Formula, Space group, Theory, Root-mean-square band velocity at EF [10⁵ m/s]
orthorhombic IrTa, No. 51, r2SCAN meta-GGA, 4.99